Computed values

Within r²SCAN, hexagonal TaHfBa₂O₆ (P6₃/mmc, no. 194) is found to have a formation energy of -3.37 eV per atom.

monoclinic sodium monosilicide (C2/c, no. 15) was studied in r²SCAN, where its formation energy equals -0.07 eV per atom.

hexagonal Al₆InCu₇O₁₄ (P6₃/m, no. 176) was studied in r²SCAN, where its formation energy equals -2.12 eV per atom.

rhombohedral Ti₈C₃N₄ (R3̄m, no. 166) was studied in PBEsol, where its formation energy equals -1.47 eV per atom.